We ran r2SCAN+rVV10 on C14H8CuN8 in Cc and found that its calculated minimum direct energy gap is 1.60 eV. When C-type plutonium sesquioxide is calculated with HSE06, the calculated minimum direct energy gap is 1.37 eV. We ran HSE06 on BaCu2Te2 in Pnma and found that its calculated minimum direct energy gap is 1.23 eV, its calculated fundamental gap including spin–orbit effects is 1.05 eV and its calculated minimum direct band gap with spin-orbit coupling is 1.05 eV. We ran HSE06 on Na2MgMn2O6 in C2/m and found that its calculated minimum direct energy gap is 4.00 eV. We ran HSE06 on C7H7N5S in C2/c and found that its calculated minimum direct energy gap is 3.20 eV and its calculated fundamental gap including spin–orbit effects is 3.20 eV. When CsIOF4 in Pnma is calculated with HSE06, the calculated minimum direct energy gap is 6.64 eV, the calculated fundamental gap including spin–orbit effects is 6.49 eV and the calculated minimum direct band gap with spin-orbit coupling is 6.49 eV. We ran HSE06 on LiMnInCl6 in P42nm and found that its calculated minimum direct energy gap is 4.03 eV. We ran HSE06 on CsHgAsSe3 in P21/c and found that its calculated minimum direct energy gap is 2.31 eV, its calculated fundamental gap including spin–orbit effects is 2.25 eV and its calculated minimum direct band gap with spin-orbit coupling is 2.27 eV. We ran HSE06 on Zn3In2O6 in P21/m and found that its calculated minimum direct energy gap is 2.41 eV and its calculated fundamental gap including spin–orbit effects is 2.38 eV. In the lab, Zn3In2O6 (lamellar, wurtzite-type ZnO slabs interspersed with InO3 lamella, R-3m) shows a band gap of 2.6 eV. We ran HSE06 on KTl2F7 in Cmmm and found that its calculated minimum direct energy gap is 4.09 eV, its calculated fundamental gap including spin–orbit effects is 3.93 eV and its calculated minimum direct band gap with spin-orbit coupling is 4.09 eV. We ran HSE06 on Ca2AcUO6 in R3 and found that its calculated minimum direct energy gap is 4.01 eV. When Fr2AmCl6 in I4/mmm is calculated with HSE06, the calculated minimum direct energy gap is 1.87 eV. When AgCrHfS4 in P2/m is calculated with HSE06, the calculated minimum direct energy gap is 1.68 eV and the calculated fundamental gap including spin–orbit effects is 1.67 eV. When Na5HF4 in R-3m is calculated with HSE06, the calculated minimum direct energy gap is 6.56 eV and the calculated fundamental gap including spin–orbit effects is 4.84 eV. We ran HSE06 on C4H6Cl4N2Te in P-1 and found that its calculated minimum direct energy gap is 4.26 eV, its calculated fundamental gap including spin–orbit effects is 4.07 eV and its calculated minimum direct band gap with spin-orbit coupling is 4.10 eV. When Mg6PdO8 in Fm-3m is calculated with HSE06, the calculated minimum direct energy gap is 4.01 eV and the calculated fundamental gap including spin–orbit effects is 3.90 eV. When NaCaScF6 in P42nm is calculated with HSE06, the calculated minimum direct energy gap is 9.25 eV and the calculated fundamental gap including spin–orbit effects is 9.25 eV. We ran HSE06 on orthopyroxene-type cobalt metasilicate and found that its calculated minimum direct energy gap is 4.28 eV. We ran HSE06 on SrLaCuOsO6 in P1 and found that its calculated minimum direct energy gap is 2.47 eV. When TlPuSbO6 in Cm is calculated with HSE06, the calculated minimum direct energy gap is 2.11 eV. We ran HSE06 on neptunium pentachloride in I4/m and found that its calculated minimum direct energy gap is 2.85 eV. When BaBiCoO4 in P-1 is calculated with HSE06, the calculated minimum direct energy gap is 3.64 eV and the calculated fundamental gap including spin–orbit effects is 3.61 eV. When SrNiS2 in P4/nmm is calculated with HSE06, the calculated minimum direct energy gap is 0.27 eV. We ran HSE06 on CoMoO4Cl in P4/nmm and found that its calculated minimum direct energy gap is 2.88 eV.